Simulation summary

Calculations on GaV2O4 [I41/amd] with r2SCAN yield a largest atomic magnetic moment of 1.78 μ_B, a μ_0M_s of 0.00 T, an absolute spin polarisation at the Fermi level of 0.00 % and an energetic preference for ferromagnetism over the lowest-lying alternative ordering of -186 meV per magnetic atom.
Calculations on a (110) slab of Ca2AlSbO6 [P2_1/c, No. 14] with r2SCAN yield a surface energy σ of 1.5 J/m².
With HSE06, on the structure from r²SCAN+U, we obtain for Mn6Ti5Ge7O30 [P-1, No. 2] an optical dielectric constant of 4.25.
Calculations on Ca2IrNbO6 [P2_1/c, No. 14] with r2SCAN yield a theoretical density of 6.49 g cm⁻³, a signed distance to the hull of all other phases (positive above) of 34 meV atom⁻¹ and a cohesive energy of 6.09 eV per atom.
With r²SCAN+rVV10, for the best-conducting or the mean polarisation, we obtain for Mg2ZrS3 [P-3m1, No. 164] a lowest plasmon energy (best-conducting or mean polarization) of 2.10 eV.
Calculations on Bi2Te [P-3m1, No. 164] with r2SCAN yield a magnetic moment of 0.0 Bohr magnetons per atom.
With r2SCAN, we obtain for B4AsP3 [P-43m, No. 215] (temperature: 300) a phonon thermal conductivity κ_ph in the direction where it is highest, from the Boltzmann equation with r2SCAN at 300 K of 334.90 W m⁻¹ K⁻¹, a directionally averaged lattice thermal conductivity κ_l at 300 K for a monoisotopic composition (Peierls–Boltzmann equation, r2SCAN) of 354.49 W m⁻¹ K⁻¹, a 4-phonon to total scattering rate ratio for heat-carrying modes (phonon BTE, r2SCAN, 300 K) of 2.7 %, a cutoff MFP giving half of the total lattice thermal conductivity at 300 K by the BTE with the r2SCAN meta-GGA of 865.9 nm, a lattice thermal conductivity κ_a at 300 K from r2SCAN BTE calculations of 334.90 W m⁻¹ K⁻¹ and a lattice contribution to the thermal conductivity along b at 300 K (Boltzmann transport, r2SCAN meta-GGA) of 334.90 W m⁻¹ K⁻¹.
With r²SCAN+rVV10, we obtain for NaCaHgBi [F-43m, No. 216] an incompressibility of 34 GPa.
Calculations on CoAsS (cobalt arsenide sulfide) [Pbca, No. 61] with r2SCAN yield a theoretical density of 6.33 g cm⁻³, a signed distance to the hull of all other phases (positive above) of -62 meV atom⁻¹ and a cohesive energy of 4.00 eV per atom. In the lab, CoAsS (cobaltite, Pca21) shows a density of 6.3 g/cm³ (given as specific gravity).
Calculations on BaBeSi [P63/mmc] with r2SCAN yield a G of 36 GPa and a tensile modulus of 88 GPa.
Calculations on HfTi3Ir4GeSb3 [P-42m, No. 111] with r2SCAN yield an incompressibility of 171 GPa.
Calculations on CaLaAgSe2S [Pnma, No. 62] with r2SCAN yield a ΔH_f of -1.8 eV per atom.
Calculations on BaSr2SnS4 [Cm] with at 0 K, r²SCAN+rVV10 yield a largest linear electro-optic coefficient at constant strain of 10.32 pm/V, a clamped Pockels figure of merit n³r maximised over direction of 142.6 pm/V and a largest clamped electro-optic figure of merit n³r/ε with ε along the field of 10.06 pm/V.
Calculations on a (10-11) slab of U2Mo [P6/mmm, No. 191] with r²SCAN+rVV10 yield a surface energy σ of 2.6 J/m².
Calculations on MgTa2N4 [Cmcm, No. 63] with HSE06 yield a ΔH_f of -1.1 eV per atom.
With HSE06, we obtain for InAlTe2ICl [P3m1] a calculated minimum direct band gap of 2.15 eV and a calculated E_g (with SOC) of 1.79 eV.